Simulation summary

formula	case	theory	remark	NQCC C_Q for ¹⁷O [MHz]
amorphous InGaZnO4 cooled from the melt at 270 K/ps	O atom (bonded to 2 In and 1 Ga at 1.86 to 2.16 Å), quenched, defect-free, sample ID 3	r²SCAN with semicore states	such values missed their lab check; a learned potential made the glass	5.46